Simulation summary

We ran HSE06 on Cr2Li3S6Zr (C2/m) and found that its calculated band gap is 0.5 eV.
When Zr2FeNi3 (R-3m) is calculated with r2SCAN + SOC, the MAE/V is -1.38 MJ/m³ and the magnetic anisotropy energy (MAE) is -0.74 meV per magnetic atom.
When IrO12Rb2Te3 (C2/m) is calculated with r2SCAN, the electric field gradient V_zz at Ir is -25.9 ×10²¹ V/m² and the Ir quadrupolar asymmetry parameter η_Q is 0.30.
We ran r2SCAN+rVV10 on Cs6OsP4 (P63mc) and found that its electric field gradient V_zz at Os is -1.15 ×10²¹ V/m², its Os quadrupolar asymmetry parameter η_Q is 0.73, its Os quadrupolar coupling magnitude is 23.8 MHz and its frequency of the uppermost Os NQR line is 12.9 MHz.
When Tc3Mo on top of a-SiO2 is calculated with r2SCAN (remark: a learned potential made the glass), the unrelaxed interfacial separation energy per unit area is 1.601 J m⁻².
When a random substitutional alloy of Ba0.312Sr2.688GeO (Pnma) is calculated with HSE06, the calculated band gap with SOC is 0.65 eV and the calculated bowing constant of the band gap is 0.35 eV.
When a N atom occupying an O lattice site (N_{O}) in orthorhombic-II hafnium oxide (Wyckoff 4c, x = 0.48, y = 0.25, z = 0.84, in the chemical potential limit that most favors the defect) is calculated with r2SCAN with HSE06 band edges (remark: further charges may be stable), the defect formation energy at mid-gap is 1.83 eV.
When FeNi2 (C2/m) is calculated with r2SCAN + SOC, the orbital moment of Fe with magnetisation in the [1 0 −0.80] direction is 0.059 μB and the orbital moment of Fe with magnetisation in the [0.45 0 1] direction is 0.054 μB.